Compound & Symmetry & Case & Functional & Remark & Result \\
\hline
K2ThAu2Te4 & C2/m & (010) surface, 9.1 Å film & MS-B86bl & - & computed smallest direct gap 1.057 eV \\
Cd2SnSe3S & Cm & - & r2SCANh & doubtful: it includes the strain energy of another functional's geometry & mixing energy relative to Cd2SnSe4 and Cd2SnS4 in the I-42m structure 1.895 meV/atom \\
Ca2GeP2 & Cmc21 & (100) surface, 3.8 Å film & HSE & doubtful: it includes the strain energy of another functional's geometry & E_surf 0.60 J m-2 \\
TiMoS2Te2 & P-6m2 & - & r2SCAN+rVV10 & - & D(E) averaged from about 0.4 eV below to about 0.4 eV above EF 0.602 states/eV per atom; near-EF spin polarization 8.56 %; largest on-site spin moment 0.115 μ_B \\
MgAl2GeN4 & I-42m & neutral aluminum vacancy, 40-atom cell & optB86b-vdW & - & computed largest energy gap near the Fermi level 2.559 eV; computed highest occupied to lowest unoccupied eigenvalue gap 0.437 eV \\
La5Ga2 & Ibam & - & r²SCAN & - & average volume per atom 30.4 Å³ per atom \\
Ti10VSb5 & C2 & neutral titanium vacancy (15-fold site), 32-atom cell, from the pure elements & MACE-MPA-0 (machine-learned potential) & - & energy of formation 1.58 eV \\
Mo6Ag (010) & Fmmm & 6.6 Å film & r2SCAN+D3(BJ)-ATM & - & E_surf 2.91 J m-2 \\
Mn2CoS2O4 & Cm & - & r2SCAN+rVV10 & - & net magnetization 0.72 μB/atom \\
Sc7Co2S2 (010) & Imm2 & 20.3 Å film & r2SCAN+rVV10 & - & D(E) averaged from about 0.2 eV below to about 0.2 eV above EF 0.792 states/eV per atom \\
TiSi3O8 & P3m1 & - & HSE & - & computed VBM–CBM gap 6.13 eV \\
ZnAl5 & P2/m & - & HSE & - & D(E) averaged from about 0.4 eV below to about 0.4 eV above EF 0.309 states/eV per atom \\
IrB3 & P63/mmc & neutral boron vacancy (6-fold site), 32-atom cell, Ir-rich & HSE & doubtful: it includes the strain energy of another functional's geometry & energy of formation 0.54 eV \\
Fe6Co5Ni & - & (10-10) slab, about 10 Å thick ({211} on the underlying cubic axes), with Pt for the outermost Fe & HSE12s & - & D(E) averaged from about 0.2 eV below to about 0.2 eV above EF 0.234 states/eV per atom; near-EF spin polarization -4.40 %; largest on-site spin moment 3.573 μ_B \\
K2CdCl4 & C2/m & - & HSE & - & cell length a 13.65 Å; lattice parameter b 4.058 Å; unit-cell edge length c 8.274 Å; mass density 2.769 g/cm^3; ⟨dNN⟩ 2.778 Å; conventional unit cell angle β 119.6 ° \\
Mg4Sn3Ge3O16 & P3m1 & neutral oxygen vacancy (next to 3 Ge and 1 Mg), 26-atom cell, from the pure elements & DFT-LDA & doubtful: it includes the strain energy of another functional's geometry & energy of formation 5.59 eV \\